DFT results

r2SCAN+rVV10 gives a 2-atom Re cluster on a free monolayer of MoS2, with one top S in 16 missing (remark: this method missed its lab check; reactions weren't searched for, so a lower one may exist) an energy of the surface-bond-breaking configuration relative to the lowest-energy intact configuration of -0.69 eV. r2SCAN+rVV10 predicts that Cu_5 cluster on Si(111):H with each top-layer Si atom bonded to one H (remark: this method missed its lab check; reactions weren't searched for, so a lower one may exist) has an energy of the surface-bond-breaking configuration relative to the lowest-energy intact configuration of -2.37 eV. r2SCAN+rVV10 predicts that a 6-atom Pd cluster on Al(111) (remark: this method missed its lab check; reactions weren't searched for, so a lower one may exist) has an energy of the surface-bond-breaking configuration relative to the lowest-energy intact configuration of -1.79 eV. r2SCAN+rVV10 gives monolayer MoTe2 with an adsorbed Co_6 cluster (remark: this method missed its lab check; reactions weren't searched for, so a lower one may exist) an energy of the surface-bond-breaking configuration relative to the lowest-energy intact configuration of -6.27 eV. r2SCAN+rVV10 predicts that a 2-atom Ta cluster on bare rutile TiO2(110) (remark: depends on the slab's thickness; this method missed its lab check; reactions weren't searched for, so a lower one may exist) has an energy of the surface-bond-breaking configuration relative to the lowest-energy intact configuration of -2.01 eV.